Simulation summary

Crystal  Space group  Method  Result
MgCd₂O₃  No. 164  r2SCAN meta-GGA  formation energy -1.8 eV/atom
La4Ir11  P-3m1  r2SCAN meta-GGA  volume 19 Å³/atom
Mg3HfTi5O3N6  I4mm  r2SCAN meta-GGA  magnetic moment 0.0 μB/atom
Ag₂Cd₂InV₃O₁₂  No. 9  r2SCAN meta-GGA  formation energy -1.9 eV/atom